We ran ωB97X-D3(BJ) on gaseous MoCpCl(CO)2 (name: dicarbonylchloro(cyclopentadienyl)molybdenum) (remark: a ground state's spin is unsure) and found that its chlorine–molybdenum–cyclopentadienyl angle is 126 degrees.